DFT results

| crystal | space group | theory | bulk modulus [GPa] |
|---|---|---|---|
| monoclinic GeSe4Sn2 | C2/m | DFT-LDA | 51 |
| Ba4SbI5 | C2/m | DFT (PBEsol) | 8 |
| Li2BaSrP2 | C2/m | DFT (PBEsol) | 45 |
| orthorhombic RhScSi3 | Cmmm | DFT (PBEsol) | 132 |